Computed values

| Formula | Space group | Functional | Magnetic moment [μB/atom] |
|---|---|---|---|
| orthorhombic Au1 Na2 Sb2 | #63 | r2SCAN+rVV10 | 0.00 |